Calculations on face-centered cubic platinum with PBE yield a ħω_p (directional average) of 8.485 eV and a product of resistivity and electron mean free path, averaged over directions of 3.590 10⁻¹⁶ Ω m². In the lab, it shows a plasma energy of 6.6 eV (300 K, infrared Drude fit).